Within r2SCAN on r2SCAN+rVV10 geometries, a Si atom (in SiH3; bonded to 3 H, and to N of the surface) of reacted Si2H6 (split into SiH2 (on N and Si), H (on Si) and SiH3 (on N and Si)) on bare (0001)-oriented β-Si3N4 surface (coverage 0.67 × 10¹⁴ cm⁻²) (remark: the surface is metastable, as it has a lower form; other products may be lower) is found to have an atoms-in-molecules (AIM) charge on Si in the ground state of 2.71 e, a final-state Bader charge of Si, including the core-hole charge of 1.97 e and an extra electrons in the adsorbate's Bader volumes with the core hole relative to the ground state (overestimate of charge transfer) of 0.48.